* alpha-alumina (space group R-3c), pair made of a La dopant on an Al site and a native O interstitial, charge +2, spin 1, about C1 symmetry, nucleus: La with 11 O at 2.11 to 3.06 Å, part of the defect, 4.18 Å from the atom with the most spin: HSE06 (remark: the isotropic part lacks core polarization) principal ¹³⁹La hyperfine coupling of smallest magnitude -6.49 MHz, middle eigenvalue of the ¹³⁹La hyperfine interaction tensor (ordered by absolute value) -7.08 MHz, lanthanum-139 principal hyperfine constant A_zz (largest in magnitude) 45.3 MHz
* hexagonal lanthanum oxide (space group P-3m1), Sc dopant on a La site, charge +1, spin 1/2, about Cs symmetry, nucleus: La with 7 O at 2.33 to 2.77 Å, 2.77 Å from the atom with the most spin, mean of 2 alike: HSE06 (remark: the isotropic part lacks core polarization) principal ¹³⁹La hyperfine coupling of smallest magnitude -13.8 MHz, middle eigenvalue of the ¹³⁹La hyperfine interaction tensor (ordered by absolute value) -14.4 MHz, lanthanum-139 principal hyperfine constant A_zz (largest in magnitude) -16.5 MHz